formula & symmetry & functional & result \\
\hline
MnPd3Sn & C2/c & DFT-r2SCAN & ΔE$_f$ -0.50 eV atom⁻¹ \\
gruzdevite (Cu$_6$Hg$_3$Sb$_4$S$_{12}$) & - & r²SCAN shifted to the HSE06 gap & n$_∞$ 3.22; high-frequency dielectric constant 10.4; 589 nm refractive index 3.90; optical anisotropy Δn in the long-wavelength limit 0.016; birefringence value (Δn) at λ = 589 nm 0.236; photon energy at which the direct absorption coefficient reaches 1 μm⁻¹ 1.14 eV \\
monoclinic ScAuSb$_2$ & Cm, monoclinic & DFT-r2SCAN & ρλ product along the least favorable axis 18.3 ×10⁻¹⁶ Ω m² \\
monoclinic K$_2$B$_{12}$F$_{12}$ & C2/c, monoclinic & DFT-HSE06 & calculated VBM–CBM gap 3.97 eV \\
CaMn4Sn6 & I-42m & DFT-r2SCAN & mean net atomic charge of Ca from Bader analysis 1.40 e; mean net atomic charge of Mn from Bader analysis 0.19 e; mean net atomic charge of Sn from Bader analysis -0.36 e \\
monoclinic Hf$_4$MnCuP$_2$ & Pm, monoclinic & DFT-r2SCAN & ΔE$_f$ -0.80 eV atom⁻¹ \\
hexagonal Zr$_2$AsP & P6$_3$/mmc, hexagonal & DFT-r2SCAN & unscreened intraband plasma energy 3.02 eV; unscreened plasma energy (minimum over polarisation directions) 2.39 eV; position of the lowest plasmon resonance 18.68 eV; total solar absorptance of an opaque surface 46 %; visible transmittance T$_{vis}$ at a film thickness of 10 nm 26 %; energy width ΔE of the hyperbolic window 0.00 eV \\
rhombohedral In$_3$Te$_4$ & R$\bar{3}$m, rhombohedral & r²SCAN+rVV10 & mean net atomic charge of In from Bader analysis 0.80 e; mean net atomic charge of Te from Bader analysis -0.60 e \\